Calculated properties

LAK on r2SCAN geometries gives an O atom (bonded to 1 In, 1 Ga and 1 Zn; to 1 In, 1 Ga and 2 Zn without the defect; 2.55 Å from the defect) at an O vacancy (charge 0; the missing O was bonded to 2 In and 1 Ga; nearest metals In at 1.5 Å, In at 2.0 Å, Ga at 2.9 Å, Ga at 3.2 Å and In at 3.2 Å) in a-InGaZnO₄ at a low density of 5.53 g/cm³ (remark: such values missed their lab check; a learned potential made the glass) a ¹⁷O NMR quadrupolar coupling parameter C_Q of 4.73 MHz.
HSE06 on r2SCAN geometries gives an O atom (bonded to 3 Ga at 1.85 to 2.00 Å) (the higher in coupling of 2 such) in amorphous-phase Ga₂O₃ (defect-free, quenched sample 3) (remark: such values missed their lab check; a learned potential made the glass) a ¹⁷O NMR quadrupolar coupling parameter C_Q of 6.09 MHz.
r2SCAN predicts that an O atom (bonded to 3 Ga; 2.56 Å from the defect) at interstitial H (charge -1; as H on metal; nearest metals Zn at 1.7 Å, Ga at 1.7 Å, Ga at 3.1 Å, Ga at 3.4 Å and Zn at 3.5 Å) in amorphous multicomponent oxide with In, Ga and Zn cations in a mole ratio of 2:2:1 (remark: such values missed their lab check; a learned potential made the glass; usually not the lowest form at this charge) has a ¹⁷O NMR quadrupolar coupling parameter C_Q of 6.49 MHz and an electric-field-gradient (EFG) asymmetry η of 0.26.
LAK on r2SCAN geometries gives an O atom (bonded to 2 Ga and 1 Zn; 2.73 Å from the defect) at interstitial H (charge -1; as H on metal; nearest metals Ga at 1.5 Å, Zn at 1.7 Å, Ga at 2.9 Å, Ga at 3.3 Å and Ga at 3.4 Å) in amorphous multicomponent oxide with In, Ga and Zn cations in a mole ratio of 1:4:1 (remark: such values missed their lab check; a learned potential made the glass; usually not the lowest form at this charge) a ¹⁷O NMR quadrupolar coupling parameter C_Q of 4.55 MHz.
LAK on r2SCAN geometries predicts that an O atom (bonded to 3 In and 1 Ga at 1.92 to 2.44 Å) in amorphous multicomponent oxide with In, Ga and Zn cations in a mole ratio of 4:1:1 (defect-free, quenched sample 2) (remark: such values missed their lab check; a learned potential made the glass) has a ¹⁷O NMR quadrupolar coupling parameter C_Q of -1.91 MHz.
LAK on r2SCAN geometries predicts that an O atom (bonded to 1 In and 2 Ga; 3.87 Å from the defect) at an O vacancy holding one H (charge +1; as H on metal; the missing O was bonded to 3 In; nearest metals In at 2.0 Å, In at 2.1 Å, In at 2.5 Å, Ga at 3.2 Å and In at 3.5 Å) in amorphous indium gallium oxide with an atomic In:Ga ratio of 1:1 (remark: such values missed their lab check; a learned potential made the glass) has a ¹⁷O NMR quadrupolar coupling parameter C_Q of 3.64 MHz.
LAK on r2SCAN geometries predicts that an O atom (bonded to 3 Ga and 1 Zn at 1.89 to 2.01 Å) in amorphous gallium zinc oxide with an atomic Ga:Zn ratio of 1:1 (defect-free, quenched sample 2) (remark: such values missed their lab check; a learned potential made the glass) has a ¹⁷O NMR quadrupolar coupling parameter C_Q of 2.70 MHz.
r2SCAN gives an O atom (bonded to 3 Ga at 1.81 to 1.93 Å) (the lower in coupling of 2 such) in amorphous indium gallium oxide with an atomic In:Ga ratio of 1:5 (defect-free, quenched sample 2) (remark: such values missed their lab check; a learned potential made the glass) a ¹⁷O NMR quadrupolar coupling parameter C_Q of 3.92 MHz and an electric-field-gradient (EFG) asymmetry η of 0.68.